Computed values

| formula | space group | functional | result |
|---|---|---|---|
| orthorhombic ordered Sr0.5Ca0.5Pt5 | Pmmm | DFT-r2SCAN | unscreened Drude plasma energy 4.87 eV; minimum unscreened ħω_p over polarizations 4.49 eV; lowest plasmon frequency 12.50 eV; quasi-static Q_LSPR (−ε1/ε2) at 633 nm 0.46; opaque-surface solar absorptance α_sol 31 %; VLT (10 nm film) 22 % |
| orthorhombic ZnRh2Ca2 | Immm | DFT-r2SCAN | unscreened Drude plasma energy 4.11 eV; minimum unscreened ħω_p over polarizations 2.98 eV; lowest plasmon frequency 7.07 eV; quasi-static Q_LSPR (−ε1/ε2) at 633 nm 0.04; opaque-surface solar absorptance α_sol 46 %; VLT (10 nm film) 34 % |
| MnIr2Ga4 | R-3m | DFT-r2SCAN | unscreened Drude plasma energy 5.24 eV; minimum unscreened ħω_p over polarizations 3.13 eV; lowest plasmon frequency 19.25 eV; quasi-static Q_LSPR (−ε1/ε2) at 633 nm 0.30; opaque-surface solar absorptance α_sol 42 %; VLT (10 nm film) 33 % |
| orthorhombic GaPtLa | Pnma | DFT-r2SCAN | unscreened Drude plasma energy 3.09 eV; minimum unscreened ħω_p over polarizations 2.74 eV; lowest plasmon frequency 13.00 eV; quasi-static Q_LSPR (−ε1/ε2) at 633 nm 0.10; opaque-surface solar absorptance α_sol 41 %; VLT (10 nm film) 32 % |
| tetragonal AuRhTa2 | P4/mmm | DFT-r2SCAN | unscreened Drude plasma energy 6.14 eV; minimum unscreened ħω_p over polarizations 5.03 eV; lowest plasmon frequency 13.51 eV; quasi-static Q_LSPR (−ε1/ε2) at 633 nm 0.22; opaque-surface solar absorptance α_sol 36 %; VLT (10 nm film) 20 % |
| trigonal Au2ScRbSb2 | P-3m1 | r2SCAN+rVV10 | unscreened Drude plasma energy 2.49 eV; minimum unscreened ħω_p over polarizations 0.36 eV; lowest plasmon frequency 11.34 eV; opaque-surface solar absorptance α_sol 59 %; VLT (10 nm film) 28 %; hyperbolic spectral bandwidth Δ(ħω) 0.08 eV |
| monoclinic MoNb2TaTi | P21/m | DFT-r2SCAN | unscreened Drude plasma energy 4.54 eV; minimum unscreened ħω_p over polarizations 4.25 eV; lowest plasmon frequency 10.55 eV; quasi-static Q_LSPR (−ε1/ε2) at 633 nm 0.17; opaque-surface solar absorptance α_sol 34 %; VLT (10 nm film) 22 % |
| Pt2InBi | P-6m2 | DFT-r2SCAN | unscreened Drude plasma energy 6.28 eV; minimum unscreened ħω_p over polarizations 4.60 eV; lowest plasmon frequency 12.02 eV; quasi-static Q_LSPR (−ε1/ε2) at 633 nm 0.33; opaque-surface solar absorptance α_sol 37 %; VLT (10 nm film) 21 % |
| hexagonal SnAl2Au2 | P63/mmc | DFT-r2SCAN | unscreened Drude plasma energy 6.11 eV; minimum unscreened ħω_p over polarizations 3.89 eV; quasi-static Q_LSPR (−ε1/ε2) at 633 nm 0.17; opaque-surface solar absorptance α_sol 31 %; VLT (10 nm film) 14 %; average interband contribution to Im(ε) in the 800–2500 nm range 34 |
| tetragonal AlRu3Sc4 | P4/mmm | DFT-r2SCAN | unscreened Drude plasma energy 4.71 eV; lowest plasmon frequency 13.22 eV; opaque-surface solar absorptance α_sol 45 %; VLT (10 nm film) 28 %; hyperbolic spectral bandwidth Δ(ħω) 0.00 eV; average interband contribution to Im(ε) in the 800–2500 nm range 24 |
| rhombohedral Pt9YLa2 | R-3m | DFT-r2SCAN | unscreened Drude plasma energy 3.07 eV; minimum unscreened ħω_p over polarizations 2.38 eV; quasi-static Q_LSPR (−ε1/ε2) at 633 nm 0.19; opaque-surface solar absorptance α_sol 40 %; VLT (10 nm film) 22 %; hyperbolic spectral bandwidth Δ(ħω) 0.00 eV |
| DyPt2Si2 | I4/mmm | DFT-r2SCAN | unscreened Drude plasma energy 5.25 eV; minimum unscreened ħω_p over polarizations 4.82 eV; lowest plasmon frequency 15.77 eV; quasi-static Q_LSPR (−ε1/ε2) at 633 nm 0.26; opaque-surface solar absorptance α_sol 41 %; VLT (10 nm film) 35 % |